Calculated properties

r2SCAN+rVV10 gives the band of the bend of OH bonded to Si (mixed with the Si-O stretch of OH bonded to Si; the 2nd highest in wavenumber of 3 such; one mode per cell) at the reacting site after the step O-H* + SiMe2(NMe2)2 → O-SiMe(NMe2)2* + CH4 on amorphous SiO2 with 4.1 OH/nm² (simulation cell of 1.5 nm²) (remark: such values missed their lab check in r2SCAN+rVV10; one small patch, and a learned potential made the glass; the product may have lower forms) a harmonic wavenumber of 1071 cm-1 and a harmonic wavenumber with D in place of H of 797 cm-1.